tetragonal ordered Hf₀.₇₅Zr₀.₂₅O₂ in No. 111; DFT (PBEsol); lattice constant a 5.049 Å; lattice constant c 5.152 Å
orthorhombic AlInSc₂N₄ in No. 47; DFT (PBE); lattice constant a 3.131 Å; lattice constant b 4.519 Å; lattice constant c 6.343 Å